Simulation summary

Ga4 La1 Rh1 Ru2 in R-3m by r²SCAN => minimum Rh–Ga interatomic distance 2.50 Å, minimum Ru–Ga interatomic distance 2.56 Å, minimum La–Ga interatomic distance 3.13 Å